First-principles data

Crystal & Symmetry & Theory & Calculated E$_{g}$ (direct) [eV] \\
\hline
orthorhombic Li$_{2}$Mo$_{2}$O$_{11}$Se$_{2}$ & Pmn2$_{1}$ & r2SCANh & 3.54 \\